AgInBi [No. 44] | PBEsol | cell length a: 3.206 angstrom | lattice parameter b: 4.233 angstrom | c: 10.65 angstrom | ρ_calc: 9.920 g/cm^3 | nearest-neighbor distance averaged over all atoms: 3.084 angstrom | closest atom–atom distance: 3.028 angstrom